Calculated properties

the gas-phase dissociation NbF5(NCMe) → NbF5 + MeCN (NCMe: acetonitrile) was studied in PBE0-D3(BJ)//ωB97X-D3(BJ) (remark: not checked against measurements), where its bond dissociation energy (BDE) at 0 K equals 0.82 eV. the gas-phase dissociation VCl3(OSiMe3) → VCl2(OSiMe3) + Cl was studied in ωB97M-V//ωB97X-D3(BJ) (remark: not checked against measurements), where its bond dissociation energy (BDE) at 0 K equals 3.00 eV. Within B2GP-PLYP-D3(BJ)//ωB97X-D3(BJ), the gas-phase dissociation MgCp(vinyl) → MgCp + C2H3 (remark: not checked against measurements) is found to have a bond dissociation energy (BDE) at 0 K of 3.07 eV. Within CCSD(T)//ωB97X-D3(BJ), the gas-phase dissociation La(OH)(OEt)2 → La(OH)(OEt) + OEt (remark: not checked against measurements; a structure keeps a stray imaginary mode) is found to have a bond dissociation energy (BDE) at 0 K of 4.68 eV. Within B2GP-PLYP-D3(BJ)//ωB97X-D3(BJ), the gas-phase dissociation VCl3(OtBu) → VCl2(OtBu) + Cl (remark: not checked against measurements) is found to have a bond dissociation energy (BDE) at 0 K of 3.39 eV. the gas-phase dissociation Se(NH2)(NHtBu) → Se(NH2) + NHtBu was studied in PBE0-D3(BJ)//ωB97X-D3(BJ) (remark: not checked against measurements), where its bond dissociation energy (BDE) at 0 K equals 2.11 eV. the gas-phase dissociation ZrCl3(OEt) → ZrCl2(OEt) + Cl was studied in CCSD(T)//ωB97X-D3(BJ) (remark: not checked against measurements), where its bond dissociation energy (BDE) at 0 K equals 5.00 eV. Within CCSD(T)//ωB97X-D3(BJ), bond scission in a free Mo(C6H6)(CO) molecule to form Mo(C6H6) and CO (remark: not checked against measurements; some of this molecule's thresholds have a large triples correction) is found to have a bond dissociation energy (BDE) at 0 K of 2.03 eV. Within PBE0-D3(BJ)//ωB97X-D3(BJ), the gas-phase dissociation CrO2(OiPr)2 → CrO2(OiPr) + OiPr (remark: not checked against measurements; the double hybrid and the other functionals disagree) is found to have a bond dissociation energy (BDE) at 0 K of 2.99 eV. Within r2SCAN-D4//ωB97X-D3(BJ), the gas-phase dissociation Nb(tBu)F4 → Nb(tBu)F3 + F (remark: not checked against measurements) is found to have a bond dissociation energy (BDE) at 0 K of 5.54 eV. bond scission in a free MoCl5(SH) molecule to form MoCl5 and SH was studied in CCSD(T)//ωB97X-D3(BJ) (remark: not checked against measurements; some of this molecule's thresholds have a large triples correction), where its bond dissociation energy (BDE) at 0 K equals 0.85 eV. the gas-phase dissociation BMe3(SMe2) → BMe3 + Me2S was studied in ωB97M-V//ωB97X-D3(BJ) (remark: not checked against measurements), where its bond dissociation energy (BDE) at 0 K equals 0.27 eV. Within CCSD(T)//ωB97X-D3(BJ), the gas-phase dissociation NiCl2(NCMe) → NiCl(NCMe) + Cl (NCMe: acetonitrile) (remark: not checked against measurements) is found to have a bond dissociation energy (BDE) at 0 K of 2.88 eV. the gas-phase dissociation Zr(NMe2)(OH)3 → Zr(OH)3 + NMe2 was studied in CCSD(T)//ωB97X-D3(BJ) (remark: not checked against measurements), where its bond dissociation energy (BDE) at 0 K equals 3.75 eV. the gas-phase dissociation CoCp(C2Me2)(CO) → CoCp(CO) + MeC≡CMe (C2Me2: 2-butyne) was studied in PBE0-D3(BJ)//ωB97X-D3(BJ) (remark: not checked against measurements), where its bond dissociation energy (BDE) at 0 K equals 0.80 eV. Within r2SCAN-D4//ωB97X-D3(BJ), the gas-phase dissociation Mo(CO)5(py) → Mo(CO)4(py) + CO (py: pyridine) (remark: not checked against measurements) is found to have a bond dissociation energy (BDE) at 0 K of 1.67 eV.